First-principles data

We ran PBEsol on Al2NP (R3m, #160) (+1% [1-100] uniaxial strain) and found that its lattice constant a is 3.468 Å, its lattice constant c is 17.41 Å, its density is 2.737 g/cm³, its mean distance to the nearest neighbour is 2.027 Å, its shortest distance from N to its first shell of neighbours is 1.901 Å and its longest distance from N to its first shell of neighbours is 2.073 Å. We ran PBEsol on Ta4Nb2N3 (C2/m, #12) and found that its lattice constant a is 5.250 Å, its lattice constant b is 9.132 Å, its lattice constant c is 4.924 Å, its density is 13.39 g/cm³, its mean distance to the nearest neighbour is 2.137 Å and its β of the conventional cell is 90.08 °. We ran PBE on InGaZnO4 (R3m) and found that its lattice constant a is 3.361 Å, its lattice constant c is 26.15 Å, its density is 6.114 g/cm³, its mean distance to the nearest neighbour is 2.012 Å, its shortest distance from In to its first shell of neighbours is 2.218 Å and its longest distance from In to its first shell of neighbours is 2.222 Å. When InGaZnO4 (R-3m) is measured, the density is 6.1 g/cm³ (single crystal, epitaxial film, X-ray reflectivity). We ran PBEsol on a 2D slab of Sb2STe2 and found that its lattice constant a is 4.114 Å, its mean distance to the nearest neighbour is 2.885 Å and its height between the outermost atoms is 7.097 Å. We ran r2SCAN on Lu4CoSn8 (Pmm2, #25) (biaxially strained by +0.5% in the (001) plane) and found that its lattice constant a is 4.361 Å, its lattice constant b is 4.376 Å, its lattice constant c is 16.36 Å, its density is 9.086 g/cm³, its mean distance to the nearest neighbour is 2.887 Å and its shortest distance from Sn to its first shell of neighbours is 2.415 Å. We ran PBEsol on LiInO2 (lithium indium oxide) (I4_1/amd, #141) (biaxially strained by +2.4% in the (001) plane) and found that its lattice constant a is 4.443 Å, its lattice constant c is 8.967 Å, its density is 5.769 g/cm³, its mean distance to the nearest neighbour is 2.166 Å, its shortest distance from Li to its first shell of neighbours is 2.224 Å and its longest distance from Li to its first shell of neighbours is 2.337 Å. As measured, unstrained LiInO2 (tetragonal, α-LiFeO2 type, I41/amd) has a = 4.316, c = 9.347 Å (X-ray diffraction). We ran PBE on TaTi2C3 (Immm, #71) and found that its lattice constant a is 3.103 Å, its lattice constant b is 4.392 Å, its lattice constant c is 9.303 Å, its density is 8.192 g/cm³ and its mean distance to the nearest neighbour is 2.182 Å. We ran PBE+U on NaMgCoF6 (C2, #5) and found that its lattice constant a is 15.35 Å, its lattice constant b is 8.933 Å, its lattice constant c is 4.796 Å and its β of the conventional cell is 90.10 °. When GaBP2 (P3m1, #156) is calculated with PBEsol, the lattice constant a is 3.488 Å, the lattice constant c is 5.911 Å, the density is 3.798 g/cm³, the mean distance to the nearest neighbour is 2.075 Å, the shortest distance from P to its first shell of neighbours is 1.974 Å and the longest distance from P to its first shell of neighbours is 2.335 Å. When HfZrN2 (P4mm, #99) (biaxially strained by -1% in the (001) plane) is calculated with PBEsol, the lattice constant a is 3.160 Å, the lattice constant c is 13.67 Å, the density is 10.87 g/cm³, the mean distance to the nearest neighbour is 2.235 Å, the shortest distance from Zr to its first shell of neighbours is 2.235 Å and the longest distance from Zr to its first shell of neighbours is 2.319 Å. When Ag3In3SnSb (Pmm2) (+2.4% uniaxial strain along [010]) is calculated with PBEsol, the lattice constant a is 4.364 Å, the lattice constant b is 6.112 Å, the lattice constant c is 6.946 Å, the density is 8.143 g/cm³, the mean distance to the nearest neighbour is 2.895 Å and the shortest distance from Ag to its first shell of neighbours is 2.823 Å. When B2 iron rhodium is calculated with PBEsol, the lattice constant a is 2.964 Å, the density is 10.12 g/cm³, the mean distance to the nearest neighbour is 2.567 Å, the shortest distance from Rh to its first shell of neighbours is 2.567 Å and the longest distance from Rh to its first shell of neighbours is 2.567 Å. In the lab, it shows a = 2.99 Å (CsCl-type, powder, 298 K, 52.0 at.% Rh, annealed, faint traces of fcc phase, X-ray diffraction). When W3Ge2Si4 (Cm, #8) (biaxially strained by +1.5% in the (001) plane) is calculated with r2SCAN, the lattice constant a is 8.695 Å, the lattice constant b is 3.298 Å, the lattice constant c is 9.720 Å, the density is 10.45 g/cm³, the mean distance to the nearest neighbour is 2.622 Å and the shortest distance from Ge to its first shell of neighbours is 2.618 Å. We ran PBEsol on TiMo3Co8 (P-4m2, #115) (biaxially strained by +2% in the (001) plane) and found that its lattice constant a is 4.716 Å, its lattice constant c is 6.414 Å, its density is 9.396 g/cm³, its mean distance to the nearest neighbour is 2.419 Å, its shortest distance from Co to its first shell of neighbours is 2.303 Å and its longest distance from Co to its first shell of neighbours is 2.361 Å. We ran PBE on Sn2CSiO8 (C2) and found that its lattice constant a is 6.892 Å, its lattice constant b is 6.801 Å, its lattice constant c is 7.321 Å, its density is 3.925 g/cm³, its mean distance to the nearest neighbour is 1.598 Å and its β of the conventional cell is 90.95 °. When CrTaTe4 (P2/m, #10) (without spin polarization) is calculated with rev-vdW-DF2, the lattice constant a is 6.250 Å, the lattice constant b is 3.601 Å, the lattice constant c is 6.816 Å, the density is 8.047 g/cm³ and the mean distance to the nearest neighbour is 2.692 Å.